DFT results

We ran rev-vdW-DF2 on CH3C(CH)N adsorbed on Mo(110) and found that its minimum bond length from adsorbed-species carbon to surface molybdenum is 2.17 angstrom, its minimum bond length from adsorbed-species nitrogen to surface molybdenum is 2.06 angstrom, its carbon–hydrogen bond length in the adsorbate is 1.10 angstrom, its largest C-C bond length inside the adsorbate is 1.50 angstrom and its carbon–nitrogen bond length in the adsorbate is 1.39 angstrom.